Computed values

Nb₂PdS₄Se₂ (space group C2/m), -1% strain applied along the [010] axis by r2SCAN+D3(BJ) => mean density of states in a window of roughly ±0.2 eV centred on E_F 0.155 states/eV per atom, strain energy 0.972 meV/atom, applied uniaxial stress (σ > 0 for tension) -1.642 GPa
KNa2As (space group R3m), on the lattice of KNa2P by WC => mean density of states in a window of roughly ±0.2 eV centred on E_F 0.147 states/eV per atom